Simulation summary

F2 adsorbed on amorphous Al2O3 with 7.2 F per nm², molecular adsorption, coverage 0.90 nm⁻² | ωB97M-V//r2SCAN+rVV10 (remark: not checked against measurements; one small patch, and a learned potential made the glass; the surface is metastable, as it has a lower form; at best metastable, as a reacted form is lower in r2SCAN+rVV10) | ΔE_ads (negative means binding) -0.11 eV
N2 on CN-precovered Mo(110) (5.3 CN/nm²), A = 1.12 nm² | RPBE//rev-vdW-DF2 (remark: the same calculation in rev-vdW-DF2 missed its lab check on clean surfaces) | binding energy to the surface (negative if bound) 0.17 eV | shift in adsorption energy vs. the clean surface (positive if weaker) 0.95 eV
InCp adsorbed on hydroxylated wurtzite ZnO(0001), with 5.6 bridging OH per nm², molecular adsorption, coverage 0.92 nm⁻² | ωB97M-V//r2SCAN+rVV10 (remark: not checked against measurements; partly dissociated, with a bond stretched by over 18%; the slab has an unscreened polarization field; a bond of the surface opens) | ΔE_ads (negative means binding) -1.21 eV
bis(N,N'-diisopropylacetamidinato)iron adsorbed on α-cristobalite SiO2(101) with 4.9 single silanols per nm², molecular adsorption, coverage 0.61 nm⁻² | ωB97M-V//r2SCAN+rVV10 (remark: the same calculation in r2SCAN+rVV10 missed its lab check) | ΔE_ads (negative means binding) -1.35 eV
WCl6 adsorbate on TiN(111) capped with a saturated NH layer in place of the next N layer, molecular adsorption, coverage 1.08 nm⁻² | rev-vdW-DF2 (remark: not checked against measurements; an idealized termination) | ΔE_ads (negative means binding) -1.76 eV
NH3 adsorbed on Ru(0001) precovered with 1.9 chd per nm², 1.59 nm² cell, chd: 1,3-cyclohexadiene | optB88-vdW//rev-vdW-DF2 (remark: the same calculation in rev-vdW-DF2 missed its lab check on clean surfaces) | binding energy to the surface (negative if bound) -0.93 eV
BH2N(CH3)2_ads on tungsten (110) | rev-vdW-DF2 (remark: this method missed its lab check) | binding energy to the surface (negative if bound) -2.74 eV | formation energy relative to BH3(g), NH3(g), CH4(g) and H2(g) -2.52 eV
W(CO)6/chlorinated rutile-TiO2(110) (Cl_t 2.6 nm⁻², Cl_br 2.6 nm⁻²), molecular adsorption, coverage 0.87 nm⁻² | HSE06-D3//r2SCAN+rVV10 (remark: not checked against measurements; depends on the slab's thickness) | ΔE_ads (negative means binding) -1.06 eV
Si2H6 on Si-terminated NiSi2(111) | r2SCAN+rVV10//rev-vdW-DF2 (remark: the same calculation in rev-vdW-DF2 missed its lab check) | binding energy to the surface (negative if bound) -0.35 eV | E_f (vs. SiH4(g), H2(g)) -0.22 eV
Al(CH3CH(CH2)CH3)2Cl surface species on the Al-terminated (110) facet of Al3Ta | optB88-vdW//rev-vdW-DF2 (remark: the same calculation in rev-vdW-DF2 missed its lab check; a pose with a barely broken bond is lower; some starts fell apart, so it may be short-lived) | binding energy to the surface (negative if bound) -1.78 eV | formation energy referenced to solid Al and gas-phase CH4, HCl and H2 1.99 eV
RuO4 on bare alpha-MoO3(010), molecular adsorption, coverage 0.77 nm⁻² | rev-vdW-DF2//r2SCAN+rVV10 (remark: not checked against measurements) | ΔE_ads (negative means binding) -0.23 eV
CoCp2 adsorbed on bare Cu(111), molecular adsorption, coverage 1.14 nm⁻² | vdW-DF2 (remark: the same calculation in r2SCAN+rVV10 missed its lab check) | ΔE_ads (negative means binding) -0.72 eV
acetic acid adsorbed on amorphous Si2N2O with 1.7 NH2, 3.4 OH and 3.4 NH per nm², molecular adsorption, coverage 0.85 nm⁻² | HSE06-D3//r2SCAN+rVV10 (remark: not checked against measurements; one small patch, and a learned potential made the glass; the surface is metastable, as it has a lower form) | ΔE_ads (negative means binding) -1.03 eV
benzaldehyde adsorbed on 4H-SiC(0001), with one OH on each top Si atom, coverage 1.02 per nm², intact | RPBE-D3//r2SCAN+rVV10 (remark: not checked against measurements; an idealized termination) | ΔE_ads (negative means binding) -0.54 eV
SiH2Cl2 on Si-terminated CoSi2(111) | r2SCAN+rVV10//rev-vdW-DF2 (remark: the same calculation in rev-vdW-DF2 missed its lab check) | binding energy to the surface (negative if bound) -0.36 eV | E_f [HCl(g)/SiH4(g)/H2(g) reference] -2.03 eV
CF3 adsorbed on hydroxylated monoclinic HfO2(-111) with 2.3 × 10¹⁴ terminal and 2.3 × 10¹⁴ bridging OH per cm², molecular adsorption, coverage 0.76 nm⁻² | r2SCAN+rVV10 (remark: not checked against measurements; a bond of the surface opens) | ΔE_ads (negative means binding) -1.11 eV
NH3 adsorbed on Pt(111) | optB88-vdW//rev-vdW-DF2 (remark: the same calculation in rev-vdW-DF2 missed its lab check) | binding energy to the surface (negative if bound) -1.17 eV
N2H4 adsorbed on bare monoclinic ZrO2(-111), coverage 0.75 per nm², intact | HSE06-D3//r2SCAN+rVV10 | ΔE_ads (negative means binding) -1.86 eV
SO2 adsorbed on bare RuAl(110), coverage 1.00 per nm², intact | r2SCAN+rVV10 (remark: this method missed its lab check) | ΔE_ads (negative means binding) -2.59 eV
MoOCl3 adsorbed on Si-terminated tetragonal MoSi2(112) | r2SCAN+rVV10//rev-vdW-DF2 (remark: the same calculation in rev-vdW-DF2 missed its lab check; some starts fell apart, so it may be short-lived) | binding energy to the surface (negative if bound) -3.37 eV | formation energy referenced to solid Mo and gas-phase HCl, H2O and H2 -3.84 eV
PH3 adsorbed on bare rutile SnO2(110), coverage 0.78 per nm², intact | RPBE-D3//r2SCAN+rVV10 (remark: not checked against measurements; electrons probably enter the slab's conduction band, so it's sensitive to the cell and method; a lower structure may have been missed; depends on the slab's thickness) | ΔE_ads (negative means binding) -1.14 eV
NiCp(NO) adsorbed on Al/Ni-terminated NiAl(110) | r2SCAN+rVV10//rev-vdW-DF2 (remark: the same calculation in rev-vdW-DF2 missed its lab check) | binding energy to the surface (negative if bound) -2.50 eV | formation energy with Ni(s), CH4(g), NH3(g), H2O(g) and H2(g) as reference species 7.89 eV
HfCl4 on amorphous InGaZnO4 with 6.9 OH/nm², molecular adsorption, coverage 0.86 nm⁻² | RPA@PBEsol//r2SCAN+rVV10 (remark: not checked against measurements; one small patch, and a learned potential made the glass; the surface is metastable, as it has a lower form; a bond of the surface opens) | ΔE_ads (negative means binding) -2.63 eV
SiH2(NHtBu)2 adsorbed on fluorinated β-Ga2O3(010), with 2.9 terminal F and 8.7 bridging F per nm², molecular adsorption, coverage 0.49 nm⁻² | RPBE-D3//r2SCAN+rVV10 (remark: not checked against measurements; the surface is metastable, as it has a lower form; at best metastable, as a reacted form is lower in r2SCAN+rVV10; a bond of the surface opens) | ΔE_ads (negative means binding) -1.77 eV